DFT results

Q: What does r²SCAN + harmonic transition-state theory give for O vacancy near the amorphous HfO2/amorphous InGa3Zn2O8 interface (0.2 Å into the amorphous HfO2 from interface 1, total charge +1, reaction: H in the O vacancy → the vacancy + H on a nearby anion) (remark: one path at one site in one model; only H's modes are counted; no tunnelling; not checked against measurements)?
A: The kinetic isotope effect on the forward rate, hydrogen over deuterium (at 125 °C) is 1.9, the kinetic isotope effect on the forward rate, hydrogen over deuterium (at 400 °C) is 1.6, the kinetic isotope effect on the reverse rate, hydrogen over deuterium (at 125 °C) is 5.6 and the kinetic isotope effect on the reverse rate, hydrogen over deuterium (at 400 °C) is 2.9.

Q: What does r²SCAN + spin-orbit coupling + Boltzmann transport with a constant mean free path give for Y3Os8B6 (Fmmm) (r2SCAN-optimized geometry with lattice parameters a < b < c) (remark: not checked against measurements)?
A: The transverse orbital magnetoresistance Δρ/ρ (averaged over three axes, with field times mean free path at 100 T nm) is 2.7 %, the transverse orbital magnetoresistance Δρ/ρ (averaged over three axes, with field times mean free path at 1000 T nm) is 73 %, the longitudinal orbital magnetoresistance Δρ/ρ (averaged over three axes, with field times mean free path at 100 T nm) is 0.86 % and the longitudinal orbital magnetoresistance Δρ/ρ (averaged over three axes, with field times mean free path at 1000 T nm) is 17 %.

Task: estimate the scalar-relativistic MP2 result for an isolated pair of neutral Cr and As atoms (lowest electronic state found, spin-unrestricted) (remark: unlike r2SCAN's).
Answer: net number of unpaired spins (1.2 Å apart) 3 and net number of unpaired spins (1.3 Å apart) 3

Q: What does transition-state theory on HSE06-D3(BJ)//r²SCAN+rVV10 give for trichloro(cyclopentadienyl)hafnium adsorbed on Cu2O(100) with 5.6 bridging OH/nm² (model of native copper oxide) (surface cell area 1.43 nm², p = 10 Pa) (remark: not checked against measurements; includes a rearrangement of the surface)?
A: The log10 of the equilibrium fractional coverage by the intact molecule, ignoring reactions (250 °C) is -0.3.

Q: What does HSE06 on r²SCAN geometries give for an In atom (bonded to 5 O; to 6 O without the defect; 2.22 Å from the defect) at an O vacancy (charge +2; the missing O was bonded to 1 In, 1 Ga and 1 Zn; nearest metals In at 2.2 Å, Zn at 2.3 Å, Ga at 2.8 Å, Zn at 3.1 Å and Zn at 3.4 Å) in amorphous In-Ga-Zn oxide (In:Ga:Zn = 1:1:4) (remark: such values missed their lab check, which had only other elements; a learned potential made the glass)?
A: The quadrupole coupling C_Q of ¹¹⁵In is 330 MHz.

Task: estimate the HSE06-D3(BJ)//r²SCAN+rVV10 result for the etch step PF3(g) → F (on 1 Si) + PF2 (on 1 Si) (PF3 breaking its P-F bond) on (100)-oriented silicon with a bare surface of tilted dimers in p(2×2) periodicity (1.18 nm² supercell) (remark: its electronic state is in doubt; its k-points omit Γ, so the gap may be too wide).
Answer: calculated gap of the thin slab with its surface states (with the products adsorbed) 0.53 eV

Task: estimate the r2SCAN result for cobalt disilicide (Fm-3m) (CaF2-type, (111) biaxial tension, equal in-plane strains, zero out-of-plane normal stress) (remark: past the first instability in r2SCAN).
Answer: strain normal to the plane (at 18% biaxial strain) -6.8 %, strain normal to the plane (at 20% biaxial strain) -7.5 %, strain normal to the plane (at 22% biaxial strain) -8.3 % and strain normal to the plane (at 24% biaxial strain) -9.1 %

Task: estimate the RPBE//r²SCAN+rVV10 result for the reaction O-H* + O-Hf(NEtMe)3* → (O)2Hf(NEtMe)2* + HNEtMe (later ligand exchange; following O-H* + Hf(NEtMe)4 → O-Hf(NEtMe)3* + HNEtMe; the grafted Hf is bonded to two O and one OH of the surface) on monoclinic ZrO2(001) with a bridging hydroxyl coverage of 7.5 OH/nm² (surface cell area 1.07 nm²) (remark: not checked against measurements).
Answer: reaction energy (to the separated products) -1.15 eV, reaction energy (to the separated products, at the best site found) -1.15 eV, reaction energy (to the adsorbed products, before desorption) -0.93 eV and desorption energy of the gaseous product -0.22 eV

Task: estimate the transition-state theory on optB88-vdW//r²SCAN+rVV10 result for the reaction Hf(NMe2)4 → Hf(NMe2)3* + NMe2* (Hf(NMe2)4 = tetrakis(dimethylamido)hafnium) at a full inhibitor layer of 1,3-diisopropylimidazol-2-ylidene (bound by IiPr → C9H15N2* + ½ H2; 1.3 per nm²) on clean W(110) (surface cell area 1.48 nm², p = 10 Pa) (remark: not checked against measurements; from a constrained structure, not a true saddle; the product can fall back, so it assumes a further step that takes 1 s; the top may be a constrained point on the way into the layer; with estimated vibrations).
Answer: log10 of the net rate per site in s⁻¹, ignoring competing reactions (150 °C) -7.0, log10 of the net rate per site in s⁻¹, ignoring competing reactions (250 °C) -9.4 and log10 of the net rate per site in s⁻¹, ignoring competing reactions (350 °C) -11.0

Q: What does r2SCAN give for an O atom (bonded to 3 In; 3.03 Å from the defect) at an O vacancy holding one H (charge -1; as H on metal; the missing O was bonded to 2 In, 1 Ga and 1 Zn; nearest metals Ga at 2.1 Å, In at 2.1 Å, Zn at 2.4 Å, In at 2.5 Å and In at 3.6 Å) in amorphous In-Ga-Zn-O (In:Ga:Zn = 3:2:1) (remark: such values missed their lab check; a learned potential made the glass; metals trap two of the electrons, and in HSE06 such forms are almost never as stable as charge +1; includes a lasting rearrangement of the glass)?
A: The quadrupole coupling C_Q of ¹⁷O is 3.83 MHz and the field-gradient asymmetry η is 0.54.

Task: estimate the ωB97M-V//ωB97X-D3(BJ) result for dissociative electron capture by gaseous IrBr4 to give IrBr3 + Br⁻ (remark: not checked against measurements; a ground state's spin is unsure).
Answer: thermochemical threshold energy at 0 K -1.56 eV

Task: estimate the r²SCAN on HSE06 geometries result for the point defect V_O in hafnon (hafnium orthosilicate) (charge +1, spin 1/2, about Cs symmetry, nucleus: Hf with 7 O at 2.02 to 2.26 Å, 3.74 Å from the atom with the most spin) (remark: this charge is never the stable one; the isotropic part lacks core polarization).
Answer: isotropic ¹⁷⁷Hf hyperfine coupling a 18.0 MHz and axial ¹⁷⁷Hf hyperfine coupling b (A∥ = a + 2b) 3.66 MHz